[DFT (r2SCAN)] triclinic intermetallic Ti₄Ir₂Ru (P1̄): mixing energy relative to Ti₄Ir₃ and Ti₄Ru₃ in the R3̄ structure = -43.76 meV/atom